First-principles data

[DFT (r2SCAN)] BaPd2Ga (P6_3/mmc, no. 194): atomic volume = 23.7 Å³/atom
[DFT (PBEsol)] In6Ga2Te6SeS (P1): atomic volume = 26.4 Å³/atom